First-principles data

Calculations on an O atom (bonded to 2 Ga and 1 Zn; 2.88 Å from the defect) at interstitial H (charge -1; as H on metal; nearest metals Ga at 1.5 Å, Ga at 2.0 Å, Ga at 3.2 Å, Zn at 3.3 Å and Ga at 3.6 Å) in amorphous Ga-Zn oxide (Ga:Zn = 5:1) with r2SCAN (remark: not checked against measurements; a learned potential made the glass; usually not the lowest form at this charge; includes a lasting rearrangement of the glass; without the cell's charged background, about 0.2 eV higher per unit of positive charge; with the core hole its sign may differ) yield an initial-state O 1s binding-energy shift (relative to its element's mean in the defect-free film) of -0.11 eV and an initial-state O 1s binding-energy shift (relative to the same atom without the defect) of -0.21 eV.

Calculations on aluminum diffusion via vacancies in cubic ZrN (zirconium nitride) (Fm$\bar{3}$m) (on the N sublattice, in a pair with one N vacancy) with r2SCAN yield a Bader charge of Al (in the lowest state) of -0.73 e, a magnetic moment of Al (in the lowest state) of 0.0 μB, a relaxation volume (in the lowest state) of 14.7 Å³ and a shortest Al-Zr distance (in the lowest state) of 2.43 Å.

With RPBE//rev-vdW-DF2, we obtain for BHF$_{2}$ on the (0001) surface of ruthenium (remark: the same calculation in rev-vdW-DF2 missed its lab check) an adsorption energy (negative if bound) of -0.38 eV and a formation energy (against HF(g), BH3(g) and H2(g)) of -3.10 eV.

With transition-state theory on rev-vdW-DF2//r2SCAN+rVV10, we obtain for MoCl5 adsorbed on a full inhibitor layer of tris(dimethylamino)(methyl)silane (bound by SiMe(NMe2)3 → SiC5H15N2* + C2H6N*; 1.3 per nm²) on clean W(110) surface (cell footprint 1.48 nm²) (remark: not checked against measurements; the inhibitors move aside, over an unknown barrier; with estimated vibrations) a Arrhenius activation energy of molecular desorption (400 °C) of 2.80 eV, a log10 of the rate constant of molecular desorption in s⁻¹ (250 °C) of -8.3, a log10 of the rate constant of molecular desorption in s⁻¹ (400 °C) of -2.3 and a log10 of the rate constant of molecular desorption in s⁻¹ (550 °C) of 1.5.

With ωB97M-V//ωB97X-D3(BJ), we obtain for the gas-phase dissociation TaCl5(CO)⁻ → TaCl4(CO)⁻ + Cl (remark: not checked against measurements) a dissociation energy at 0 K of 3.58 eV.

With HSE06-D3(BJ)//r2SCAN+rVV10, we obtain for the reaction Cl* + H* → HCl(g) (recombinative desorption) at neighbouring atoms of two dimers in one row (Si-Cl and Si-H) on otherwise clean Si$_{0.25}$Ge$_{0.75}$(001)(2×1) (cell cross-section 2.51 nm² parallel to the surface) (remark: r2SCAN+rVV10 missed its lab check on barriers; one random arrangement of the alloy; the saddle may be that of another motion) an activation barrier of 2.27 eV, a reverse barrier (from the adsorbed products) of 0.04 eV and an overall barrier (largest rise from any state to a later one, desorption included) of 2.59 eV.

With scalar-relativistic r2SCAN, we obtain for the Zn + Bi system (two neutral atoms in free space) (best candidate found for the electronic ground state) an energy of the next electron configuration found above the lowest (1.2 Å apart) of 0.19 eV, an energy of the next electron configuration found above the lowest (1.3 Å apart) of 0.71 eV, an energy of the next electron configuration found above the lowest (2 Å apart) of 0.73 eV, an energy of the next electron configuration found above the lowest (2.2 Å apart) of 0.25 eV, an energy of the next electron configuration found above the lowest (2.4 Å apart) of 0.15 eV and an energy of the next electron configuration found above the lowest (2.6 Å apart) of 0.49 eV.

Calculations on the gas-phase reaction WOBr2 → WOBr + Br with r2SCAN+rVV10//PBE0-D3(BJ) (remark: not checked against measurements; a ground state's spin is unsure) yield a reaction enthalpy at 298 K of 397.3 kJ/mol.

Calculations on the C + Ta system (two neutral atoms in free space) (pair energy minus the sum of the isolated-atom energies, lowest state found) with scalar-relativistic r2SCAN (remark: not checked against measurements) yield an interaction energy (0.2 Å apart) of 6994.0 eV, an interaction energy (0.25 Å apart) of 4251.1 eV, an interaction energy (0.3 Å apart) of 2767.6 eV, an interaction energy (0.35 Å apart) of 1868.1 eV, an interaction energy (0.4 Å apart) of 1291.6 eV and an interaction energy (0.45 Å apart) of 915.6 eV.

With HSE06 ΔSCF on r2SCAN+rVV10 geometries, we obtain for a Hf atom (in H2HfO2; bonded to 2 O, and to 2 O of the surface) of the adsorbed product of the step O-H* + O-Hf(OH)3* → (O)2Hf(OH)2* + H2O (earlier: HfCl4 binds at O-H and loses Cl as HCl, then H2O replaces the grafted group's Cl with OH, releasing HCl (three times)) on hydroxylated ($\bar{1}$11) face of monoclinic-phase HfO$_{2}$ bearing 2.3 terminal and 2.3 bridging OH groups per square nanometer (surface coverage 0.76 nm⁻²) (remark: not checked against measurements; the product may have lower forms; less sure for a transition metal in a compound) a core-level Hf 4f7/2 binding-energy shift (relative to Hf bonded to 4 Cl in gaseous HfCl4) of -2.64 eV.

With r2SCAN+rVV10, we obtain for Y-doped layered hexagonal Al$_{0.83}$Sc$_{0.17}$N (12.5% of cation sites, layers held flat) (fully relaxed Al$_{34}$Sc$_{8}$Y$_{6}$N$_{48}$ supercell, one special quasi-random structure) a mean Bader charge of Al of 2.50 e, a mean Bader charge of Y of 1.95 e, a mean Bader charge of Sc of 1.88 e and a mean Bader charge of N of -2.33 e.

With r2SCAN+rVV10, we obtain for a top Hf atom (originally bonded to 6 F) carrying 2 hfac (the surface has 2 F fewer) on amorphous-state HfOF$_{2}$ (simulation cell with a 1.39 nm² cross-section parallel to the surface) (remark: a state may be metastable; crowded by its periodic images; one site of one small amorphous model) a Bader charge of the Hf atom of 2.89 e, a total Bader charge of the ligands of -1.35 e, an outward displacement of the Hf atom of 0.45 Å, a length of the Hf atom's shortest bond to the surface of 2.07 Å and a number of the Hf atom's remaining bonds to the surface of 4.